Computed values

When Cr3PdN (space group P-4m2) is calculated with r²SCAN, the product of resistivity and electron mean free path along the least favourable axis is 36.1 ×10⁻¹⁶ Ω m².

When Bi$_{2}$P$_{2}$Pt$_{7}$Zn (space group I4/mmm, #139) is calculated with r²SCAN, the product of resistivity and electron mean free path along the least favourable axis is 24.9 ×10⁻¹⁶ Ω m².

When Co2Ni8Zn (space group C2/m) is calculated with r²SCAN, the product of resistivity and electron mean free path along the least favourable axis is 10.2 ×10⁻¹⁶ Ω m² and the transport spin polarisation is 78 %.

We ran r²SCAN on HfTi2Co4As4 (space group Pm) and found that its product of resistivity and electron mean free path along the least favourable axis is 103 ×10⁻¹⁶ Ω m².

When AlAu$_{6}$Ba$_{2}$Zn (space group R-3m, #166) is calculated with r²SCAN, the product of resistivity and electron mean free path along the least favourable axis is 30.4 ×10⁻¹⁶ Ω m².

When Ga$_{3}$Zr$_{5}$ (space group P6$_{3}$/mcm, #193) is calculated with r²SCAN, the product of resistivity and electron mean free path along the least favourable axis is 36.2 ×10⁻¹⁶ Ω m² and the transport spin polarisation is -2 %.

When Co$_{2}$YZn$_{9}$ (space group I4$_{1}$/amd, #141) is calculated with r²SCAN, the product of resistivity and electron mean free path along the least favourable axis is 25.7 ×10⁻¹⁶ Ω m².

When NiYZr$_{2}$ (space group P4mm, #99) is calculated with r²SCAN, the product of resistivity and electron mean free path along the least favourable axis is 25.5 ×10⁻¹⁶ Ω m².

We ran r²SCAN on AlNi$_{4}$Si$_{3}$Zr$_{2}$ (space group P-4m2, #115) and found that its product of resistivity and electron mean free path along the least favourable axis is 18.5 ×10⁻¹⁶ Ω m².

When La5Ge2Bi (space group I4/mcm) is calculated with r²SCAN, the product of resistivity and electron mean free path along the least favourable axis is 57.5 ×10⁻¹⁶ Ω m² and the transport spin polarisation is 28 %.

We ran r²SCAN on Mg7In3 (space group C2/m) and found that its product of resistivity and electron mean free path along the least favourable axis is 12.0 ×10⁻¹⁶ Ω m².

We ran r²SCAN on LaY3Ga2 (space group Pmc21) and found that its product of resistivity and electron mean free path along the least favourable axis is 70.1 ×10⁻¹⁶ Ω m² and its transport spin polarisation is 76 %.

We ran r²SCAN on InGa2Al (space group P4/mmm) and found that its product of resistivity and electron mean free path along the least favourable axis is 6.89 ×10⁻¹⁶ Ω m².

We ran r²SCAN on BaTl$_{2}$Y (space group P4/mmm, #123) and found that its product of resistivity and electron mean free path along the least favourable axis is 34.2 ×10⁻¹⁶ Ω m².

When Ge$_{2}$Hf$_{2}$Pd (space group C2/m, #12) is calculated with r²SCAN, the product of resistivity and electron mean free path along the least favourable axis is 28.2 ×10⁻¹⁶ Ω m².

We ran r²SCAN on CuFe$_{5}$Ni$_{6}$ (space group Cmmm, #65) and found that its product of resistivity and electron mean free path along the least favourable axis is 12.0 ×10⁻¹⁶ Ω m² and its transport spin polarisation is 75 %.

We ran r²SCAN on Ca2AgAu3Al4 (space group P-4m2) and found that its product of resistivity and electron mean free path along the least favourable axis is 36.8 ×10⁻¹⁶ Ω m².

We ran r²SCAN on Mn4GaC2 (space group Cmcm) and found that its product of resistivity and electron mean free path along the least favourable axis is 21.6 ×10⁻¹⁶ Ω m² and its transport spin polarisation is 21 %.

We ran r²SCAN on AlCaY$_{2}$ (space group Immm, #71) and found that its product of resistivity and electron mean free path along the least favourable axis is 58.2 ×10⁻¹⁶ Ω m².

We ran r²SCAN on Ti4InC2Te (space group P-6m2) and found that its product of resistivity and electron mean free path along the least favourable axis is 78.3 ×10⁻¹⁶ Ω m².

When MgCu4Al8 (space group I4/mmm) is calculated with r²SCAN, the product of resistivity and electron mean free path along the least favourable axis is 16.3 ×10⁻¹⁶ Ω m².

When Hf5Te8 (space group C2/m) is calculated with r2SCAN+rVV10, the product of resistivity and electron mean free path along the least favourable axis is 102 ×10⁻¹⁶ Ω m².

We ran r²SCAN on CuInSSe (space group R3m, #160) and found that its product of resistivity and electron mean free path along the least favourable axis is 179 ×10⁻¹⁶ Ω m².

When LaSc$_{2}$Zr (space group R3m, #160) is calculated with r²SCAN, the product of resistivity and electron mean free path along the least favourable axis is 33.1 ×10⁻¹⁶ Ω m² and the transport spin polarisation is 6 %.

We ran r²SCAN on Ag$_{2}$La$_{5}$ (space group C2/c, #15) and found that its product of resistivity and electron mean free path along the least favourable axis is 37.4 ×10⁻¹⁶ Ω m².

We ran r²SCAN on BaMgPt (space group Pnma) and found that its product of resistivity and electron mean free path along the least favourable axis is 33.3 ×10⁻¹⁶ Ω m².

We ran r²SCAN on La2Pd3GaAs4 (space group P-4m2) and found that its product of resistivity and electron mean free path along the least favourable axis is 43.0 ×10⁻¹⁶ Ω m².

When CoGaTi$_{4}$ (space group P4/mcc, #124) is calculated with r²SCAN, the product of resistivity and electron mean free path along the least favourable axis is 23.9 ×10⁻¹⁶ Ω m² and the transport spin polarisation is 1 %.

When PdAuSn4 (space group P21/c) is calculated with r²SCAN, the product of resistivity and electron mean free path along the least favourable axis is 19.9 ×10⁻¹⁶ Ω m².

We ran r²SCAN on GeRh$_{3}$Y$_{4}$ (space group Pmm2, #25) and found that its product of resistivity and electron mean free path along the least favourable axis is 70.6 ×10⁻¹⁶ Ω m².

When Ca$_{2}$GaP$_{3}$Pd$_{7}$ (space group I-4m2, #119) is calculated with r²SCAN, the product of resistivity and electron mean free path along the least favourable axis is 71.1 ×10⁻¹⁶ Ω m².

When BaCaNiSr$_{2}$ (space group P4/mmm, #123) is calculated with r²SCAN, the product of resistivity and electron mean free path along the least favourable axis is 33.1 ×10⁻¹⁶ Ω m² and the transport spin polarisation is -21 %.